1. SnCaBa2Se4 (space group P2/m), hole carriers: HSE06 with spin–orbit coupling Seebeck coefficient at 900 K and a carrier concentration of 1e+18 cm⁻³ 729 μV K⁻¹, Seebeck coefficient at 900 K and a carrier concentration of 1e+19 cm⁻³ 531 μV K⁻¹, Seebeck coefficient at 900 K and a carrier concentration of 1e+20 cm⁻³ 335 μV K⁻¹, Seebeck coefficient at 900 K and a carrier concentration of 1e+21 cm⁻³ 148 μV K⁻¹
2. half-Heusler lithium zinc arsenide (space group F-43m), hole carriers: r2SCAN with spin–orbit coupling Seebeck coefficient at 900 K and a carrier concentration of 1e+18 cm⁻³ 627 μV K⁻¹, Seebeck coefficient at 900 K and a carrier concentration of 1e+19 cm⁻³ 432 μV K⁻¹, Seebeck coefficient at 900 K and a carrier concentration of 1e+20 cm⁻³ 246 μV K⁻¹, Seebeck coefficient at 900 K and a carrier concentration of 1e+21 cm⁻³ 104 μV K⁻¹
3. GaAuMg2Se4 (space group I-42m), hole carriers: r2SCAN with spin–orbit coupling (remark: The undoped crystal's own electrons and holes change the coefficient by 10 μV/K or more up to 10¹⁸ per cm³ at 900 K, and the second set's often at heavier doping and lower temperature too. Those values hang on the gap, and on giving electrons and holes the same relaxation time. r2SCAN usually makes a gap too narrow. HSE06 gives these bands a gap of 1.85 eV) Seebeck coefficient at 900 K and a carrier concentration of 1e+18 cm⁻³ 811 μV K⁻¹, Seebeck coefficient at 900 K and a carrier concentration of 1e+19 cm⁻³ 643 μV K⁻¹, Seebeck coefficient at 900 K and a carrier concentration of 1e+20 cm⁻³ 445 μV K⁻¹, Seebeck coefficient at 900 K and a carrier concentration of 1e+21 cm⁻³ 248 μV K⁻¹
4. lead tetraborate (space group Pmn21), hole carriers: r2SCAN with spin–orbit coupling Seebeck coefficient at 900 K and a carrier concentration of 1e+18 cm⁻³ 748 μV K⁻¹, Seebeck coefficient at 900 K and a carrier concentration of 1e+19 cm⁻³ 549 μV K⁻¹, Seebeck coefficient at 900 K and a carrier concentration of 1e+20 cm⁻³ 354 μV K⁻¹, Seebeck coefficient at 900 K and a carrier concentration of 1e+21 cm⁻³ 176 μV K⁻¹
5. MoSc2O6 (space group P42/mnm), electrons in the conduction band: r2SCAN with spin–orbit coupling Seebeck coefficient at 900 K and a carrier concentration of 1e+18 cm⁻³ -822 μV K⁻¹, Seebeck coefficient at 900 K and a carrier concentration of 1e+19 cm⁻³ -624 μV K⁻¹, Seebeck coefficient at 900 K and a carrier concentration of 1e+20 cm⁻³ -426 μV K⁻¹, Seebeck coefficient at 900 K and a carrier concentration of 1e+21 cm⁻³ -233 μV K⁻¹
6. TbSF (space group P4/nmm), electrons in the conduction band: r2SCAN with spin–orbit coupling Seebeck coefficient at 900 K and a carrier concentration of 1e+18 cm⁻³ -529 μV K⁻¹, Seebeck coefficient at 900 K and a carrier concentration of 1e+19 cm⁻³ -332 μV K⁻¹, Seebeck coefficient at 900 K and a carrier concentration of 1e+20 cm⁻³ -151 μV K⁻¹
7. HgZnTe2 (space group Pmn21), electrons: r2SCAN with spin–orbit coupling (remark: The undoped crystal's own electrons and holes change the coefficient by 10 μV/K or more up to 10¹⁸ per cm³ at 900 K, and the second set's often at heavier doping and lower temperature too. Those values hang on the gap, and on giving electrons and holes the same relaxation time. r2SCAN usually makes a gap too narrow. HSE06 gives these bands a gap of 0.72 eV) Seebeck coefficient at 900 K and a carrier concentration of 1e+18 cm⁻³ -192 μV K⁻¹, Seebeck coefficient at 900 K and a carrier concentration of 1e+19 cm⁻³ -131 μV K⁻¹
8. Rh3TmC (space group Pm-3m), electrons in the conduction band: r2SCAN with spin–orbit coupling (remark: The undoped crystal's own electrons and holes change the coefficient by 10 μV/K or more up to 10²¹ per cm³ at 300 K, up to 10²¹ at 600 K and up to 10²¹ at 900 K, and the second set's often at heavier doping and lower temperature too. Those values, of which some even have their sign reversed, hang on the overlap, and on giving electrons and holes the same relaxation time. r2SCAN can close a real gap. In the DFT code and without spin-orbit coupling, HSE06 gives these bands no gap) Seebeck coefficient at 900 K and a carrier concentration of 1e+18 cm⁻³ 1 μV K⁻¹, Seebeck coefficient at 900 K and a carrier concentration of 1e+19 cm⁻³ 1 μV K⁻¹, Seebeck coefficient at 900 K and a carrier concentration of 1e+20 cm⁻³ -3 μV K⁻¹, Seebeck coefficient at 900 K and a carrier concentration of 1e+21 cm⁻³ -31 μV K⁻¹
9. Cr2Sr6Li2ON8 (space group P-1), electrons in the conduction band: HSE06 with spin–orbit coupling Seebeck coefficient at 900 K and a carrier concentration of 1e+18 cm⁻³ -752 μV K⁻¹, Seebeck coefficient at 900 K and a carrier concentration of 1e+19 cm⁻³ -554 μV K⁻¹, Seebeck coefficient at 900 K and a carrier concentration of 1e+20 cm⁻³ -357 μV K⁻¹, Seebeck coefficient at 900 K and a carrier concentration of 1e+21 cm⁻³ -168 μV K⁻¹
10. GeSb2Te4 (space group Pbam), electrons: r2SCAN with spin–orbit coupling (remark: The undoped crystal's own electrons and holes change the coefficient by 10 μV/K or more up to 10¹⁸ per cm³ at 300 K, up to 10¹⁹ at 600 K and up to 10²⁰ at 900 K, and the second set's often at heavier doping and lower temperature too. Those values hang on the gap, and on giving electrons and holes the same relaxation time. r2SCAN usually makes a gap too narrow. HSE06 gives these bands a gap of 0.38 eV) Seebeck coefficient at 900 K and a carrier concentration of 1e+18 cm⁻³ -26 μV K⁻¹, Seebeck coefficient at 900 K and a carrier concentration of 1e+19 cm⁻³ -47 μV K⁻¹, Seebeck coefficient at 900 K and a carrier concentration of 1e+20 cm⁻³ -160 μV K⁻¹, Seebeck coefficient at 900 K and a carrier concentration of 1e+21 cm⁻³ -94 μV K⁻¹
11. CdHg2S3 (space group Cc), hole carriers: HSE06 with spin–orbit coupling Seebeck coefficient at 900 K and a carrier concentration of 1e+18 cm⁻³ 644 μV K⁻¹, Seebeck coefficient at 900 K and a carrier concentration of 1e+19 cm⁻³ 514 μV K⁻¹, Seebeck coefficient at 900 K and a carrier concentration of 1e+20 cm⁻³ 318 μV K⁻¹, Seebeck coefficient at 900 K and a carrier concentration of 1e+21 cm⁻³ 136 μV K⁻¹
12. Ag(C4H4N2)(NO2) (space group C2/c), electrons: HSE06 with spin–orbit coupling Seebeck coefficient at 900 K and a carrier concentration of 1e+18 cm⁻³ -720 μV K⁻¹, Seebeck coefficient at 900 K and a carrier concentration of 1e+19 cm⁻³ -522 μV K⁻¹, Seebeck coefficient at 900 K and a carrier concentration of 1e+20 cm⁻³ -327 μV K⁻¹, Seebeck coefficient at 900 K and a carrier concentration of 1e+21 cm⁻³ -151 μV K⁻¹
13. lutetium carbodiimide (space group R-3c), electrons in the conduction band: r2SCAN with spin–orbit coupling Seebeck coefficient at 900 K and a carrier concentration of 1e+18 cm⁻³ -817 μV K⁻¹, Seebeck coefficient at 900 K and a carrier concentration of 1e+19 cm⁻³ -618 μV K⁻¹, Seebeck coefficient at 900 K and a carrier concentration of 1e+20 cm⁻³ -420 μV K⁻¹, Seebeck coefficient at 900 K and a carrier concentration of 1e+21 cm⁻³ -224 μV K⁻¹
14. SnPdS (space group Pca21), hole carriers: r2SCAN with spin–orbit coupling (remark: The undoped crystal's own electrons and holes change the coefficient by 10 μV/K or more up to 10¹⁹ per cm³ at 300 K, up to 10²⁰ at 600 K and up to 10²⁰ at 900 K, and the second set's often at heavier doping and lower temperature too. Those values, of which some even have their sign reversed, hang on the gap, and on giving electrons and holes the same relaxation time. r2SCAN usually makes a gap too narrow. HSE06 gives these bands a gap of 0.33 eV) Seebeck coefficient at 900 K and a carrier concentration of 1e+18 cm⁻³ -62 μV K⁻¹, Seebeck coefficient at 900 K and a carrier concentration of 1e+19 cm⁻³ -44 μV K⁻¹, Seebeck coefficient at 900 K and a carrier concentration of 1e+20 cm⁻³ 114 μV K⁻¹, Seebeck coefficient at 900 K and a carrier concentration of 1e+21 cm⁻³ 132 μV K⁻¹
15. LiMgN2H18B3 (space group P63/m), hole carriers: r2SCAN with spin–orbit coupling Seebeck coefficient at 900 K and a carrier concentration of 1e+18 cm⁻³ 848 μV K⁻¹, Seebeck coefficient at 900 K and a carrier concentration of 1e+19 cm⁻³ 650 μV K⁻¹, Seebeck coefficient at 900 K and a carrier concentration of 1e+20 cm⁻³ 452 μV K⁻¹, Seebeck coefficient at 900 K and a carrier concentration of 1e+21 cm⁻³ 258 μV K⁻¹
16. AgRb2PS4 (space group P-1), hole carriers: r2SCAN with spin–orbit coupling Seebeck coefficient at 900 K and a carrier concentration of 1e+18 cm⁻³ 779 μV K⁻¹, Seebeck coefficient at 900 K and a carrier concentration of 1e+19 cm⁻³ 581 μV K⁻¹, Seebeck coefficient at 900 K and a carrier concentration of 1e+20 cm⁻³ 382 μV K⁻¹, Seebeck coefficient at 900 K and a carrier concentration of 1e+21 cm⁻³ 184 μV K⁻¹
17. Sn2Be2AsP3 (space group C2), electrons in the conduction band: r2SCAN with spin–orbit coupling (remark: The undoped crystal's own electrons and holes change the coefficient by 10 μV/K or more up to 10¹⁸ per cm³ at 900 K, and the second set's often at heavier doping and lower temperature too. Those values hang on the gap, and on giving electrons and holes the same relaxation time. r2SCAN usually makes a gap too narrow. HSE06 gives these bands a gap of 1.44 eV) Seebeck coefficient at 900 K and a carrier concentration of 1e+18 cm⁻³ -606 μV K⁻¹, Seebeck coefficient at 900 K and a carrier concentration of 1e+19 cm⁻³ -426 μV K⁻¹, Seebeck coefficient at 900 K and a carrier concentration of 1e+20 cm⁻³ -240 μV K⁻¹, Seebeck coefficient at 900 K and a carrier concentration of 1e+21 cm⁻³ -116 μV K⁻¹
18. cristobalite-type boron arsenate, electrons in the conduction band: r2SCAN with spin–orbit coupling Seebeck coefficient at 900 K and a carrier concentration of 1e+18 cm⁻³ -584 μV K⁻¹, Seebeck coefficient at 900 K and a carrier concentration of 1e+19 cm⁻³ -387 μV K⁻¹, Seebeck coefficient at 900 K and a carrier concentration of 1e+20 cm⁻³ -199 μV K⁻¹, Seebeck coefficient at 900 K and a carrier concentration of 1e+21 cm⁻³ -64 μV K⁻¹
19. HfYF7 (space group P21), electrons in the conduction band: r2SCAN with spin–orbit coupling Seebeck coefficient at 900 K and a carrier concentration of 1e+18 cm⁻³ -764 μV K⁻¹, Seebeck coefficient at 900 K and a carrier concentration of 1e+19 cm⁻³ -566 μV K⁻¹, Seebeck coefficient at 900 K and a carrier concentration of 1e+20 cm⁻³ -368 μV K⁻¹, Seebeck coefficient at 900 K and a carrier concentration of 1e+21 cm⁻³ -173 μV K⁻¹
20. AuCdCsS2 (space group Cmme), hole carriers: r2SCAN with spin–orbit coupling Seebeck coefficient at 900 K and a carrier concentration of 1e+18 cm⁻³ 736 μV K⁻¹, Seebeck coefficient at 900 K and a carrier concentration of 1e+19 cm⁻³ 538 μV K⁻¹, Seebeck coefficient at 900 K and a carrier concentration of 1e+20 cm⁻³ 342 μV K⁻¹, Seebeck coefficient at 900 K and a carrier concentration of 1e+21 cm⁻³ 156 μV K⁻¹
21. Al2BaGeS6 (space group P1), hole carriers: r2SCAN with spin–orbit coupling Seebeck coefficient at 900 K and a carrier concentration of 1e+18 cm⁻³ 787 μV K⁻¹, Seebeck coefficient at 900 K and a carrier concentration of 1e+19 cm⁻³ 589 μV K⁻¹, Seebeck coefficient at 900 K and a carrier concentration of 1e+20 cm⁻³ 391 μV K⁻¹, Seebeck coefficient at 900 K and a carrier concentration of 1e+21 cm⁻³ 194 μV K⁻¹
22. WZrSrO6 (space group P-31c), hole carriers: HSE06 with spin–orbit coupling Seebeck coefficient at 900 K and a carrier concentration of 1e+18 cm⁻³ 828 μV K⁻¹, Seebeck coefficient at 900 K and a carrier concentration of 1e+19 cm⁻³ 629 μV K⁻¹, Seebeck coefficient at 900 K and a carrier concentration of 1e+20 cm⁻³ 431 μV K⁻¹, Seebeck coefficient at 900 K and a carrier concentration of 1e+21 cm⁻³ 234 μV K⁻¹
23. Zn3CdSe4 (space group P-43m), electrons in the conduction band: r2SCAN with spin–orbit coupling Seebeck coefficient at 900 K and a carrier concentration of 1e+18 cm⁻³ -372 μV K⁻¹, Seebeck coefficient at 900 K and a carrier concentration of 1e+19 cm⁻³ -187 μV K⁻¹, Seebeck coefficient at 900 K and a carrier concentration of 1e+20 cm⁻³ -64 μV K⁻¹
24. CuYCaSe3 (space group Cmcm), electrons in the conduction band: r2SCAN with spin–orbit coupling Seebeck coefficient at 900 K and a carrier concentration of 1e+18 cm⁻³ -615 μV K⁻¹, Seebeck coefficient at 900 K and a carrier concentration of 1e+19 cm⁻³ -420 μV K⁻¹, Seebeck coefficient at 900 K and a carrier concentration of 1e+20 cm⁻³ -227 μV K⁻¹, Seebeck coefficient at 900 K and a carrier concentration of 1e+21 cm⁻³ -76 μV K⁻¹